First-principles data

| Crystal | Space group | System | Theory | Remark | Result |
|---|---|---|---|---|---|
| Fe3AsO6 | R-3 | - | a learned potential, on a structure that the potential relaxed and DFT didn't | - | volume of the MLFF-optimized structure without DFT optimization 11.63 Å³ per atom; energy of formation ΔEf from a machine-learned interatomic potential at the geometry optimized with that potential rather than DFT -1.637 eV atom⁻¹; machine-learned force field energy above the hull of competing phases (MLFF-optimised geometry, not optimised by DFT) 24 meV/atom |
| GaGe3 | I-42d | - | r2SCAN+rVV10 | - | magnetic moment 0.00 μ_B/atom |
| Na2TaNbTe4(011) | Pmmn | - | r2SCAN+rVV10 | - | surface energy 0.58 J m⁻² |
| K24Mg3HgI32 | Pm-3m | - | r2SCAN+rVV10 | - | bulk modulus K 13 GPa |
| Cs3ErAs2 | Pccm | - | HSE06 | 4f levels left out | calculated VBM–CBM gap 1.17 eV |
| TiOF2·2H2O(001) | P21 | - | r2SCAN+rVV10 | - | VBM depth below vacuum (semi-local functional) 6.94 eV; semilocal electron affinity χ = E_vac − EC 3.38 eV |
| Li2B3C3 | P63/mcm | - | PBEsol | - | magnetic moment 0.00 μ_B/atom |
| Ba2Cu3O6 | P42212 | - | r2SCAN | the magnetic order is undecided | magnetic moment 0.09 μ_B/atom |
| Sc2TeSe2 | Immm | - | a fit to the RPA's screening (on r2SCAN's bands) | - | screening wave vector 1.22 Å⁻¹ |
| TlSrPb3V3O12(001) | P-1 | slab: large | the study of adsorption in HSE06+D4 (starting from r2SCAN's structures) | - | OH adsorption energy (HSE06+D4) 1.82 eV |
| K2Ag3In(100) | Pmma | - | r2SCAN | - | work function φ 3.03 eV |
| Nb2WSi2 | P4/mbm | - | r2SCAN | - | magnetic moment 0.00 μ_B/atom |